Crystal, System, Theory, Remark, per-interface interlayer cohesive energy [meV Å⁻²]
5-layer MoS₂ with AbA CaC AbA CaC AcA stacking, "stacking listed bottom to top, anions in uppercase", optB86b-vdW, not checked against measurements; this method probably binds layers somewhat too strongly, 25.25